Within PET-OMat-S (machine-learned potential), the (100) surface of U2Co2Al (P4/mbm) (14.0 Å thick layer) is found to have a surface energy of 1.9 J/m2.
The (010) surface of Pb2HgO2Cl2 (C2/m) (5.8 Å thick layer) was studied in sX-LDA, where its ionization energy equals 6.5 eV.
Y3In3Ga2N8 (Pm) was studied in GW (G0W0@r²SCAN), where its calculated widest gap near the Fermi level equals 1.469 eV and its calculated gap between filled and empty levels equals 1.469 eV.
Carbon incorporated on the boron sublattice (site 1 of 3) in NbVMo2B4 (Amm2) (substituted fraction x = 1/12) was studied in MACE-MPA-0 (machine-learned potential), where its substitution energy equals 2.0 eV.
Within r2SCAN, the (001) surface of Zr2Ni7 (C2/m) (6.0 Å thick layer) is found to have a mean distance to the nearest neighbour of 2.457 Å, a distance between the film's outermost nuclei of 4.023 Å and a shortest distance between two atoms of 2.324 Å.
Within HSE06, gold incorporated on the copper sublattice in Pd2CuAs (Fm-3m) (substituted fraction x = 1/8) is found to have a density of states within about 0.4 eV of the Fermi level of 0.316 states/eV per atom.
Zr substituting for Sr in SrY2Al9 (R-3m) (1 in 4) was studied in r2SCAN, where its substitution energy equals 0.6 eV.
Ru2Ir3Zn (P4/mmm) was studied in HSE06, where its density of states within about 0.2 eV of the Fermi level equals 0.517 states/eV per atom.